1. a-InGaZnO4 obtained at a quenching rate of 3 K ps⁻¹, O atom (neighbours Ga at 1.89 Å (which has 4 O), Ga at 1.94 Å (4 O), Zn at 2.05 Å (4 O), Zn at 2.12 Å (4 O); 1.91 Å from the defect) at an O vacancy (charge +1; the missing O was bonded to 1 In, 1 Ga and 1 Zn; nearest metals Ga at 1.6 Å, Zn at 1.8 Å, In at 2.0 Å, Zn at 3.4 Å and In at 3.4 Å): LAK on r2SCAN geometries (remark: a learned potential made the glass; this form is never the stable one in HSE06) s-orbital spin population in the atom's PAW sphere 0.012 electrons, on-site p spin magnetisation within the PAW radius 0.063 electrons